DFT results

wurtzite ZnO (No. 186), +4.5% shear strain between [0001] and [1-100] / HSEsol / calculated bandgap energy 2.3 eV [experiment: unstrained ZnO (P63mc): band gap 3.3 eV (298 K)]
Y-V-Al compound YV2Al4 (No. 139), on the lattice of YNb2Al4 / mBEEF / calculated bandgap energy 0.0 eV
lead sulfide (PbS2) (No. 186) / rev-vdW-DF2 / calculated bandgap energy 0.0 eV
tantalum zirconium tungsten carbide (Ta2ZrWC2) (No. 156), on the lattice of Ta2NbWC2 / HISS / calculated bandgap energy 0.0 eV